First-principles data

Crystal	Space group	System	Functional	Remark	Result
Si2Cl6 adsorbed on bare Si(100), with buckled dimers (p(2×2))	-	coverage 0.85 per nm², intact	r²SCAN+rVV10	this method missed its lab check; at best metastable, as a reacted form is lower in r2SCAN+rVV10	binding energy to the surface (negative if bound) -1.14 eV
intermediate of the gas-phase ligand exchange Rh(MeCp)(chd) + AlH3 → RhH(chd) + AlH2(MeCp)	-	singlet, with both the old and the new bonds; chd: 1,3-cyclohexadiene	ωB97M-V//ωB97X-D3(BJ)	not checked against measurements	enthalpy relative to the separated reactants at 298 K -75.4 kJ/mol
O interstitial in amorphous In-Ga-Zn-O (In:Ga:Zn = 1:1:2)	-	Fermi level at the CBM, chemical potential set by ½O$_2$, site forming a peroxide-type O–O dimer in the 0 charge state, one atom with bond lengths of 1.94 Å to Ga and 1.98 and 2.24 Å to Zn, the other 2.09 and 2.22 Å to Zn	HISS	a learned potential made the glass; not checked against measurements, and a related check on crystals missed; a single hole may be bound too weakly; one site in one model	E$_f$ (q = -1) -0.15 eV
tungsten monocarbide	P$\bar{6}$m2	-	r²SCAN	not checked against measurements	bulk ballistic conductance per unit area along [2$\bar{1}$$\bar{1}$0] at 300 K 0.264 ×10¹⁵ S/m²
bare NiSi (010) substrate (Pnma axes, b < a, c)	-	surface Si atom (bonded to 4 Ni and Si, and to Mo of the adsorbate; level with the adsorbate-free surface's top heavy atom) beside reacted Mo(CO)6 (split into C5MoO5 (on Ni and Si) and CO (on Ni)), coverage 0.89 × 10¹⁴ cm⁻²	r²SCAN on r²SCAN+rVV10 geometries	the thin slab distorts; the surface is metastable, as it has a lower form; other products may be lower	ground-state q$_{Bader}$(Si) 0.30 e; net Bader charge of the core-ionized silicon atom, core-hole charge included -0.50 e
amorphous InGaZnO4	-	Zn atom (neighbours O at 1.86, 1.87, 2.13 and 2.16 Å; nearest metal In at 2.87 Å; 2.88 Å from the defect) at an O vacancy holding two H (charge +1; as two H on metals; the missing O was bonded to 1 Ga and 2 Zn; nearest metals Zn at 1.7 Å, Zn at 2.6 Å, Ga at 3.5 Å, Zn at 3.5 Å and Zn at 3.5 Å)	r²SCAN	a learned potential made the glass; the isotropic part lacks core polarization; this form is never the stable one in HSE06	isotropic HFCC of ⁶⁷Zn -4.4 MHz; smallest-magnitude principal value of the ⁶⁷Zn hyperfine tensor -3.7 MHz; ⁶⁷Zn HFC tensor principal value of intermediate magnitude -4.2 MHz; principal ⁶⁷Zn hyperfine coupling constant of largest magnitude -5.5 MHz
SiMe4 adsorbed on Si0.5Ge0.5(100)-(2×1), with one Cl on each dimer atom	-	molecular adsorption, coverage 0.82 nm⁻²	RPBE-D3//r²SCAN+rVV10	not checked against measurements; one random arrangement of the alloy	binding energy to the surface (negative if bound) -0.29 eV
H⁻ + Zn(OH)⁺ ion-pair channel of gas-phase ZnH(OH) under electron impact	-	-	CCSD(T)//ωB97X-D3(BJ)	not checked against measurements	thermochemical threshold E$_{th}$(0 K) 11.37 eV